Calculated properties

compound & space group & case & method & electron affinity χ [eV] \\
\hline
yttrium oxytungstate (Y$_{2}$WO$_{6}$) & P2$_{1}$2$_{1}$2$_{1}$, no. 19 & (011)-oriented surface, outermost layer a half layer of O, subsurface a half layer of O and WO, from the bulk band edges & r²SCAN & 3.83 \\